Calculated properties

DFT-r2SCAN gives Sr₃Ru₂O₇ (I4/mmm) (biaxial ε_∥ = -1.6%, (001) plane) a calculated bandgap energy of 0.00 eV.
DFT-HSE06 predicts that AgInPb₅ (P4/mmm) has an enthalpy of formation of 0.09 eV atom⁻¹.
vdW-DF3-opt2 predicts that InAl4N2As3 (I-4m2) has a volume per atom of 17.9 Å³ per atom.
rSCAN predicts that L12 FePt₃ (external pressure of 10 GPa) (remark: not the ground state) has a magnetic moment of 1.16 μB per atom. When FePt3 (disordered fcc, Fm-3m) at ambient pressure is measured, the saturation moment per atom is 1 μB (disordered by cold working, low temperature).
DFT-r2SCAN predicts that hexagonal WSi₂ (P6₂22) (-1.6% [11̄00] uniaxial strain) has a length of lattice vector a of 4.528 Å, a cell parameter along the c axis of 6.645 Å, a calculated density of 10.05 g/cm³, a mean distance to the closest neighbouring atom of 2.565 Å, a min. W–1NN distance of 2.575 Å and a maximum distance from W to its first-shell neighbors of 2.662 Å. When unstrained WSi2 (CrSi2 type (C40), P6222) is measured, the density is 10.12 g/cm³ (X-ray density). When unstrained WSi2 (hexagonal, P6222) is measured, a = 4.614, c = 6.414 Å.
r2SCAN+D3(BJ) gives C₈H₂₀AuF₆N₄P (C2/m) (remark: doubtful) an electron band mass of 1.90 mₑ.
DFT-HSE06 gives SrCa3Zn2N2As2 (Pm) a volume per atom of 20.6 Å³ per atom.
DFT-r2SCAN predicts that ZrTa6C7 (C2/m) (+2% biaxial strain in the (001) plane) has a volume per atom of 11.7 Å³ per atom.
DFT-r2SCAN predicts that Tl₂Rb₂TeSe (C2/c) (lattice fixed to that of Cs₂Rb₂TeSe) has a directionally averaged hole effective mass (harmonic mean) of 1.063 mₑ.
vdW-DF-cx gives InSnCrCl₆ (P3) a largest local magnetic moment (spin contribution) of 2.776 μ_B.
DFT-r2SCAN predicts that Hf₅C₄N (R3̄m) has a volume per atom of 12.3 Å³ per atom.
r2SCAN0 predicts that RbCdCl₂Br (P4/mmm) (+2% strain along [001], no Poisson relaxation) has a calculated direct gap E_g,dir of 4.379 eV, a ΔE vs. the undeformed cell of 1.705 meV/atom and a tension-positive uniaxial stress of 1.078 GPa.